PBEsol predicts that LaInSe2 in R3m (on the lattice of YInSe2) (remark: doubtful: the gap is so narrow that the bands may be crossed or inverted) has a calculated band gap of 0.04 eV.
HSE03 gives KAcSeTe in R3m a calculated band gap of 2.55 eV.
r2SCAN+rVV10 predicts that HgCdSTe in Pmm2 (biaxially strained by +1.6% in the (001) plane, cell otherwise fixed) (remark: doubtful: the gap is so narrow that the bands may be crossed or inverted) has a calculated band gap of 0.05 eV.
TPSSh predicts that HgPb₂S₃ in Cmcm has a calculated band gap of 0.72 eV.
mBEEF predicts that PtTa in Pmma has a calculated band gap of 0.00 eV. In experiments on PtTa (phase not stated), the band gap is 0 eV (a metal, no gap).
LDA predicts that Ga₂InTeSe₂ in P3m1 (+3.6% equibiaxial strain in (0001)) (remark: doubtful: the k-points may have missed a band edge, or a crossing of bands) has a calculated band gap of 0.35 eV.
GW (G0W0 from r2SCAN) gives Na₃HF₂ in Immm ([001] axis strained uniaxially by +0.8%) a calculated band gap of 8.38 eV.
CAM-B3LYP gives Ga₂In₂PAs₃ in P3m1 ([0001] axis strained uniaxially by +3.6%) a calculated band gap of 2.44 eV.